Formula & Space group & Functional & Result \\
\hline
tetragonal YZnSn2 & P4/nmm, #129 & r²SCAN & formation energy -0.5 eV/atom \\
Ni2MnIn & I4/mmm & r²SCAN & calculated band gap Eg 0.0 eV \\